- C adatom on Ru(0001) precovered with 11.8 F atoms per nm², 1.02 nm² cell: optB88-vdW//rev-vdW-DF2 (remark: the same calculation in rev-vdW-DF2 missed its lab check on clean surfaces) formation energy relative to CH4(g) and H2(g) 2.64 eV, shift in adsorption energy vs. the clean surface (positive if weaker) 1.49 eV